Calculated properties

compound  space group  case  functional  remark  result
aluminium arsenide  F-43m  lattice As atom given an initial recoil energy, 144-atom simulation box at 0 K, individual trajectory at recoil energy 17.2 eV, 4 bonded Al neighbours, impulse along [0.75 0.4 1] at 54° to the direction towards one of them, As atom 3.8 Å forward along the recoil axis and 1.4 Å off it  HSE06 on r2SCAN geometries  not checked against measurements  energy stored in the relaxed damage 7.79 eV
adsorbate-free GaSb(110)  -  etch step *GaBr + HBr(g) → *GaBr-Br + H (on 1 Sb), where Br is shared with Ga (HBr splitting its H-Br bond; once the site has reacted with 1 HBr), 1.58 nm² surface cell  r2SCAN+rVV10  its k-points omit Γ, so the gap may be too wide  highest occupied level of the slab (before the step, relative to vacuum) -5.32 eV; lowest unoccupied level of the slab (before the step, relative to vacuum) -4.01 eV
Al2SbAs  P-4m2  Zr substitutional on Al, ordered alloy  r2SCAN+rVV10  -  distance from the Zr atom to its nearest neighbour, As (charge +1) 2.63 Å; displacement of the Zr atom from the lattice site (charge +1) 0.16 Å; distance from the Zr atom to its nearest neighbour, As (charge 0) 2.62 Å; displacement of the Zr atom from the lattice site (charge 0) 0.33 Å
reaction chd* → cyclo[CH2CHCHCHCHCH]* + H* on Ru(0001) precovered with 2.9 tmm per nm²  -  1.02 nm² cell, chd: 1,3-cyclohexadiene, tmm: trimethylenemethane  rev-vdW-DF2  -  C-H distance in the transition state (breaking bond) 1.50 Å; magnitude of the transition state's imaginary frequency (rigid slab) 847 cm-1; net Bader charge on the adsorbate in the transition state -0.49 e; zero-point correction to the forward barrier -0.10 eV
hexagonal lanthanum sesquioxide  P-3m1  Ge-vacancy pair (Ge_La–V_La), charge -1, spin 1/2, about C1 symmetry, nucleus: Ge with 4 O at 1.76 to 1.79 Å, part of the defect, 3.37 Å from the atom with the most spin  hybrid DFT (HSE06)  this charge is never the stable one; the isotropic part lacks core polarization  isotropic ⁷³Ge hyperfine coupling a 2.23 MHz; axial ⁷³Ge hyperfine coupling b (A∥ = a + 2b) -0.09 MHz
non-crystalline In-Ga oxide of metal composition In:Ga = 1:5  -  O atom (neighbours Ga at 1.85 Å (which has 4 O), Ga at 1.99 Å (5 O), In at 2.25 Å (6 O)), pristine structure from quench run 4, 1 eV line broadening, absolute energy scale set by the measured peak of ZnO  r2SCAN with a full core hole  not checked against measurements; a learned potential made the glass  peak cross-section of the O K-edge absorption (1st of 4 peaks) 0.94 Mb; peak cross-section of the O K-edge absorption (2nd of 4 peaks) 0.70 Mb; peak cross-section of the O K-edge absorption (3rd of 4 peaks) 0.81 Mb; peak cross-section of the O K-edge absorption (4th of 4 peaks) 0.36 Mb
otherwise H-terminated Si(110)  -  reaction SiH2Cl2(g) → SiH2Cl* + Cl* (dissociative adsorption) at two top atoms that face each other across a trough (bare Si and bare Si), 1.25 nm² surface cell  HSE06-D3(BJ)//r2SCAN+rVV10  r2SCAN+rVV10 missed its lab check on barriers; a lower path may exist  activation barrier (from the adsorbed state) 0.35 eV; transition-state energy (relative to the separated reactants) -0.09 eV; reverse barrier 2.46 eV; overall barrier (largest rise from any state to a later one) 0.35 eV
Ru_3 cluster on TiN(111) with NH at 100% of the next-layer N sites  -  most stable cluster geometry obtained, surface reaction not included  RPBE  the same calculation in r2SCAN+rVV10 missed its lab check; a much lower form counts as reacted only by a slightly stretched bond; rests on an intact structure that is metastable against reacting with the surface; an idealized termination  energy per atom relative to the bulk metal 3.13 eV; binding energy per atom against free atoms (positive if bound) 2.84 eV
near-interface Si vacancy, SiO2 on the polar faces of 4H SiC, model no. 4  -  C-coordinated site (CN = 4) in 4H-SiC, d = 6.4 Å from interface 2, (000-1) C face in contact with SiO2  TASK  one site in one model; the defect moves or rebonds away from this site; a broken-symmetry spin state; the same calculation in HSE06 missed its lab check  transition level above valence band of 4H-SiC (+1/0) 1.78 eV; transition level above valence band of 4H-SiC (0/-1) 0.96 eV
gas-phase reaction NiCl2 + HBr → NiBrCl + HCl  -  -  transition-state theory with Eckart tunneling on r2SCAN-D4//ωB97X-D3(BJ)  the same calculation in ωB97M-V missed its lab check on rates; overstated, as the saddle lies below the reactants  log10 of the rate constant in cm³ molecule⁻¹ s⁻¹ (100 °C, high-pressure limit) -9.5; log10 of the rate constant in cm³ molecule⁻¹ s⁻¹ (200 °C, high-pressure limit) -9.5; log10 of the rate constant in cm³ molecule⁻¹ s⁻¹ (300 °C, high-pressure limit) -9.5; log10 of the rate constant in cm³ molecule⁻¹ s⁻¹ (400 °C, high-pressure limit) -9.5
a Ge dangling bond (backed by two Si and one Ge) near the interface of SiO2 on relaxed Si0.75Ge0.25(001)  -  0.9 Å into the Si0.75Ge0.25 from interface 1, total charge 0, reaction: Ge• + HCl → Ge-Cl + H  LC-ωPBE  one path at one site in one model; the released atom ends up bonded, not free; an end point may not be fully relaxed; the path dips below its end; the products have a lower arrangement; not checked against measurements  energy of the final state relative to the neutral dangling bond alone and HCl in the gas 0.88 eV
magnesium monoxide  -  Al-B pair (Al_Mg–B_Mg), charge +1, spin 1/2, about Cs symmetry, nucleus: O with 5 Mg at 1.96 to 2.05 Å, 2.76 Å from the atom with the most spin  r2SCAN on HSE06 geometries  -  quadrupole coupling eQVzz/h of ¹⁷O 1.53 MHz; net spin on the atom (in its Voronoi cell) 0.040 electrons